DFT results

## magnesium manganese bromide MgMn2Br6 (space group C2/m)
r²SCAN+U+rVV10 results
bulk over shear modulus: 1.83
longitudinal sound speed: 2.98 km/s
transverse sound speed: 1.68 km/s
mean sound speed: 1.87 km/s
Debye temperature: 186 K
minimum lattice thermal conductivity: 0.39 W/(m K)

## erbium palladium antimonide ErPdSb (space group F-43m)
r2SCAN results
bulk over shear modulus: 2.01
longitudinal sound speed: 4.19 km/s
transverse sound speed: 2.29 km/s
mean sound speed: 2.56 km/s
Debye temperature: 267 K
minimum lattice thermal conductivity: 0.60 W/(m K)

## calcium lanthanum palladium phosphide CaLaPd5P2 (space group P4/mmm)
r2SCAN results
remark: metallic, and in good metals electrons carry most of the heat
bulk over shear modulus: 2.49
longitudinal sound speed: 4.74 km/s
transverse sound speed: 2.43 km/s
mean sound speed: 2.72 km/s
Debye temperature: 313 K
minimum lattice thermal conductivity: 0.80 W/(m K)

## BaIrPtGe2 (space group I-4m2)
r2SCAN results
remark: metallic, and in good metals electrons carry most of the heat
bulk over shear modulus: 1.82
longitudinal sound speed: 3.66 km/s
transverse sound speed: 2.06 km/s
mean sound speed: 2.30 km/s
Debye temperature: 244 K
minimum lattice thermal conductivity: 0.55 W/(m K)

## Cu2Fe2O5Se2Sr3 (space group I4/mmm)
r2SCAN results
bulk over shear modulus: 2.03
longitudinal sound speed: 5.30 km/s
transverse sound speed: 2.89 km/s
mean sound speed: 3.22 km/s
Debye temperature: 389 K
minimum lattice thermal conductivity: 1.0 W/(m K)

## yttrium copper antimonide Y3Cu3Sb4 (space group I-43d)
r2SCAN results
bulk over shear modulus: 1.51
longitudinal sound speed: 4.65 km/s
transverse sound speed: 2.76 km/s
mean sound speed: 3.05 km/s
Debye temperature: 325 K
minimum lattice thermal conductivity: 0.72 W/(m K)

## Y4Ir2In5 intermetallic (space group P2/m)
r2SCAN results
remark: metallic, and in good metals electrons carry most of the heat
bulk over shear modulus: 2.14
longitudinal sound speed: 3.75 km/s
transverse sound speed: 2.01 km/s
mean sound speed: 2.24 km/s
Debye temperature: 231 K
minimum lattice thermal conductivity: 0.52 W/(m K)

## HfZrBiAs (space group P-6m2)
r2SCAN results
remark: metallic, and in good metals electrons carry most of the heat
bulk over shear modulus: 1.83
longitudinal sound speed: 4.34 km/s
transverse sound speed: 2.44 km/s
mean sound speed: 2.71 km/s
Debye temperature: 285 K
minimum lattice thermal conductivity: 0.64 W/(m K)